Si [#227], Ta substituting for Si at the interstitial-type Frank partial, Burgers vector 1/3⟨111⟩, line along ⟨110⟩, fault plane (111), core structure: 5/7 ring, with every atom fourfold, one defect per 15.4 Å of line; r2SCAN; distance from Ta to its nearest atom (in the bulk, charge 0): 2.50 Å; Löwdin charge of Ta (in the bulk, charge 0): 0.65 e; Hirshfeld moment of Ta (in the bulk, charge 0): 0.65 μB; relaxation volume (in the bulk, charge 0): 9.9 Å³
bare Mo(110), ordered monolayer of the alcohol C10H5F17O (R-OH → RO* + ½ H2, R = 1H,1H,2H,2H-perfluorodecyl), 3.58 molecules per nm², 1 per cell; rev-vdW-DF2; number of gauche bonds in the tails: 0 per cell; mean number of bonds to the surface: 3 per molecule; mean bond length from the molecule's O to the surface's Mo: 2.20 Å
bare (100) face of MgO, C atom (bonded to 3 H and C; one of 4 alike) of intact adsorbed SiH3(NiPr2), surface coverage 0.71 nm⁻²; r²SCAN ΔSCF on r²SCAN+rVV10 geometries (remark: not checked against measurements); initial-state part of the C 1s shift (relative to C bonded to 3 H and C in gaseous SiH3(NiPr2)): -0.38 eV
layered hexagonal (held flat) AlN with Ca on 8.33% of the cation sites and Ti on 8.33% of the cation sites, clamped to the wurtzite phase's (0001) plane at +2% biaxial strain, one quasi-random Al40Ca4Ti4N48 cell; r²SCAN+rVV10 (remark: not checked against measurements); lattice constant a: 3.244 Å; lattice constant c: 4.375 Å